Computed values

ωB97X-D3(BJ) run on insertion reaction BBr₃ + SiCl₂ → BBr₂SiBrCl₂ in the gas phase finished: length of the first reactant's boron–bromine bond undergoing reaction = 1.89 Å, Mayer bond order of the first reactant's reacting boron–bromine bond = 1.38, atomic charge of B in the first reactant from Hirshfeld population analysis = 0.09 e
rev-vdW-DF2 run on CH₃Cl* dissociation to CH₃* + Cl* on Si-terminated IrSi(011) (cell axes ordered b < a < c) (remark: not checked against measurements) finished: reaction energy with each species adsorbed separately = -1.98 eV
r2SCAN on HSE06 geometries run on low quartz (SiO₂), niobium dopant on a silicon site, charge -1, spin 1, about C2 symmetry, nucleus: O with 2 Si at 1.61 to 1.62 Å, 3.53 Å from the atom with the most spin, mean of 2 alike finished: ¹⁷O quadrupolar coupling constant CQ = -5.32 MHz, site spin magnetisation (Voronoi-cell integration) = 0.003 electrons
r²SCAN run on α-Al2O3 [R-3c], F on O's site next to a vacancy of Al, charge -2, atom: Al with 5 O at 1.84 to 1.93 Å and 1 F at 2.09 Å, 2.1 Å from the defect finished: ground-state Bader charge of Al = 2.51 e, Al Bader charge variation ΔQ with respect to the perfect lattice = 0.00 e
scalar-relativistic r2SCAN run on an isolated pair of neutral Si and Re atoms, lowest electronic state found, the interaction energy over the bare nuclei's repulsion (remark: not checked against measurements; lacks spin-orbit coupling, which matters here) finished: screening function φ(0.9 Å) = 0.0111, screening function φ(1 Å) = 0.00770, screening function φ(1.1 Å) = 0.00534, screening function φ(1.2 Å) = 0.00371, screening function φ(1.3 Å) = 0.00253, screening function φ(1.4 Å) = 0.00166
rev-vdW-DF2 run on H-transfer step from adsorbed CNH₂ to the Mo(321) surface, CNH₂* → CNH* + H* finished: N-H bond length in the transition state (breaking bond) = 1.42 Å, ν_imag of the transition state (magnitude, slab frozen) = 1319 cm⁻¹, Bader charge on the adsorbate in the transition state (net) = -1.10 e, zero-point energy contribution to the forward activation barrier = -0.24 eV
r2SCAN ΔSCF on r2SCAN+rVV10 geometries run on (OH + H)/Si(100)-(2×1) (one pair per dimer, all OH on one side of the row), Ga atom (bonded to 3 C, and to O of the surface) of intact adsorbed GaEt3, adsorbate coverage of 0.85 per nm² (remark: not checked against measurements) finished: core-level Ga 2p3/2 binding-energy shift (relative to Ga bonded to 3 C in gaseous GaEt3) = -2.11 eV, initial-state part of the Ga 2p3/2 shift (relative to Ga bonded to 3 C in gaseous GaEt3) = -0.83 eV, final-state (screening) part of the Ga 2p3/2 shift (relative to Ga bonded to 3 C in gaseous GaEt3) = -1.28 eV
CCSD(T)//ωB97X-D3(BJ) run on gas-phase ion-pair formation e⁻ + (CH2SiH2)2 → C2H7Si2⁺ (SMILES [CH]1[SiH2]C[SiH2]1) (rearranged) + H⁻ + e⁻, parent molecule: 1,3-disilacyclobutane (remark: not checked against measurements) finished: minimum energy thermochemically required for the reaction at 0 K = 10.02 eV
rev-vdW-DF2 run on reaction Ta(HBr)N* → TaN* + HBr* on N-terminated ε-TaN(10-11) (remark: this method missed its lab check; further bonds break past the saddle) finished: intrinsic activation energy of the surface step, from the adsorbed reactant = 0.80 eV
r²SCAN run on InGaZnO₄ in the amorphous state, O atom (bonded to 2 Ga and 1 Zn; 3.39 Å from the defect) at an O vacancy holding two H (charge +2; as one H on metal and a hydroxyl; the missing O was bonded to 3 In and 1 Zn; nearest metals In at 2.0 Å, In at 2.3 Å, In at 2.4 Å, Zn at 2.4 Å and Zn at 3.0 Å) (remark: such values missed their lab check; a learned potential made the glass) finished: ¹⁷O quadrupole coupling constant (C_Q) = 4.59 MHz, asymmetry ηQ of the quadrupole coupling tensor = 0.57
CCSD(T)//ωB97X-D3(BJ) run on gas-phase dissociative ionization e⁻ + SiMe2(OH) → SiMe(OH) + CH3⁺ + 2 e⁻ (remark: not checked against measurements) finished: minimum energy thermochemically required for the reaction at 0 K = 11.98 eV
B2GP-PLYP-D3(BJ)//ωB97X-D3(BJ) run on the gas-phase dissociative electron attachment e⁻ + GaMe3(NCMe) → GaMe2(NCMe) + CH3⁻, NCMe: acetonitrile (remark: not checked against measurements) finished: minimum energy thermochemically required for the reaction at 0 K = 3.33 eV
rev-vdW-DF2//r2SCAN+rVV10 run on hexafluoroacetylacetone (enol) adsorbed on amorphous HfO2 with 6.7 OH per nm², coverage 0.84 per nm², reacted: split into C5HO2F6 (on Hf) and H (on O), 1 O-H bond opened (remark: not checked against measurements; one small patch, and a learned potential made the glass; other products may be lower) finished: E_ads for reactive adsorption from the gas phase (negative if exothermic) = -1.45 eV
r²SCAN run on Cu [Fm3̄m], fluorine interstitial migration, highest-energy TS for 3D migration, F neighbors: 4 Cu finished: lower vibrational energy ħω of F perpendicular to the migration path (host atoms fixed) = 52 meV, upper local-mode energy ħω_⊥ of fluorine transverse to the path (frozen host) = 52 meV
r²SCAN run on W [Im3̄m], boron interstitial defect finished: point-defect relaxation volume from a 216-site supercell calculation = 9.9 Å³, nearest defect atom–W distance = 1.97 Å, net atomic charge of the B defect atom from Bader analysis = -1.28 e
transition-state theory on r2SCAN+rVV10 run on amorphous Si3N4 with 4.3 NH2 and 4.3 NH per nm², bis(ethylcyclopentadienyl)ruthenium adsorbed on a full inhibitor layer of butanoic acid (bound by nPrCOOH + NH2* → C4H7O2* + NH3; 4.3 per nm²), less one molecule per cell,, 1.16 nm² cell, gas at 10 Pa (remark: not checked against measurements; one patch of a glass that a learned potential made; the slab has a lower form; with estimated vibrations) finished: base-10 logarithm of the equilibrium fractional coverage of the intact adsorbate at 250 °C, without reactions = -7.6
r2SCAN + T-matrix and Boltzmann transport run on 4H-SiC, Si vacancy, 1×10²⁰ cm⁻³ defects of charge +2 on quasi-cubic Si sites of the 4H lattice, mean over crystal directions, ignoring scattering by free carriers (remark: this method missed its lab check on dopants that give free carriers; the defect's scattering is probably a little low; the change in the bonds probably reaches beyond the atoms calculated; rough, as its electronic state depends on the k-points; a lower structure may have been missed; this charge state may not be the stable one; sensitive to a small gap between the defect's levels) finished: loss of lattice thermal conductivity (LTC) at 300 K = 66 %, extra thermal resistivity at T = 300 K = 4.6 m K/kW
r2SCAN-D4//ωB97X-D3(BJ) run on the gas-phase dissociation iPrOH → iPr + OH, parent molecule: isopropanol (remark: not checked against measurements) finished: bond dissociation energy at 0 K = 3.71 eV
scalar-relativistic Hartree-Fock run on isolated neutral Na–I atom pair, lowest-energy electronic solution found, head-on encounter, energy as ECM (remark: not checked against measurements) finished: closest-approach distance at 1 eV = 1.992 Å, closest-approach distance at 3 eV = 1.872 Å, closest-approach distance at 10 eV = 1.625 Å, closest-approach distance at 30 eV = 1.316 Å, closest-approach distance at 100 eV = 1.007 Å, closest-approach distance at 300 eV = 0.770 Å
r2SCAN+rVV10 run on SiH₄ on an unpassivated rutile TiO₂(110) surface, adsorbed without dissociation, 0.87/nm² (remark: at best metastable, as a reacted form is lower in r2SCAN+rVV10) finished: shortest bond from adsorbate H to surface Ti = 2.39 Å, largest Si-H bond length change, adsorbed minus free molecule = 0.014 Å
optB88-vdW//rev-vdW-DF2 run on surface reaction N(CH₃)₃* → CH₃N(CH₂)CH₃* + H* on the Ni-terminated δ-Ni₂Si(100) surface (axes b < a < c) (remark: not checked against measurements) finished: reaction energy with each species adsorbed separately = 0.60 eV
r2SCAN+rVV10 run on AlCl₃ on the Ru(0001) surface covered by one monolayer of H occupying fcc threefold hollows, adsorbed without dissociation, 0.99/nm² finished: substrate deformation energy E_def,sub = 0.13 eV, molecular deformation energy on adsorption = 0.65 eV, interaction energy of the deformed adsorbate and surface = -1.53 eV, nonlocal dispersion component of E_ads = -0.46 eV, adsorption ΔZPE = 0.01 eV, highest harmonic vibrational frequency of the adsorbate = 516 cm⁻¹
PBE0-D3(BJ)//ωB97X-D3(BJ) run on gas-phase ion-pair formation e⁻ + CoCp(OH2) → CoCp⁻ + H2O⁺ + e⁻ (remark: not checked against measurements; a structure keeps a stray imaginary mode) finished: minimum energy thermochemically required for the reaction at 0 K = 12.41 eV
r²SCAN run on Au [Fm3̄m], substitutional ruthenium atom (remark: the same calculation in PBEsol missed its lab check) finished: isotropic elastic dipole (positive for lattice expansion) = -2.2 eV